EAM (force field) run on Cu2Al3 [P-3m1], +2% uniaxial strain along [11-20] finished: strain energy = 4.767 meV per atom, uniaxial stress (tension positive) = 5.700 GPa